Computed values

PBE gives CuZnAs (P4/nmm) a density of 7.06 g/cm³, an energy above competing phases of 90 meV/atom, a cohesive energy of 2.56 eV/atom and a states at Fermi level of 0.316 per eV per atom.

r2SCAN predicts that AcAl<sub>2</sub>Sn<sub>2</sub> (I4/mmm) has a density of 6.45 g/cm³, an energy above competing phases of 155 meV/atom, a cohesive energy of 3.69 eV/atom and a states at Fermi level of 0.52 per eV per atom.

PBE gives rubidium hexafluorohafnate (P-3m1) a density of 4.59 g/cm³, an energy above competing phases of -26 meV/atom and a cohesive energy of 5.08 eV/atom.

In experiments on CrF4 (amorphous), the density is 2.89 g/cm³. r²SCAN+rVV10 gives CrF4 (C2/c) a density of 3.48 g/cm³ and a cohesive energy of 4.16 eV/atom.

When Tl2Te (C2/c) is measured, the cohesive energy is 2.22 eV per atom (heats of formation). r²SCAN+rVV10 gives thallium(I) telluride (P-3m1) a density of 8.60 g/cm³ and a cohesive energy of 2.72 eV/atom.

r2SCAN gives Ca<sub>7</sub>La (Im-3m) a density of 2.07 g/cm³, an energy above competing phases of 53 meV/atom, a cohesive energy of 2.26 eV/atom and a states at Fermi level of 1.64 per eV per atom.

r2SCAN predicts that KLuHgF<sub>6</sub> (Imm2) has a density of 6.71 g/cm³, an energy above competing phases of 41 meV/atom and a cohesive energy of 4.33 eV/atom.

r2SCAN gives Ca2Ir3Ga (P63/mmc) a density of 11.30 g/cm³ and a states at Fermi level of 0.568 per eV per atom.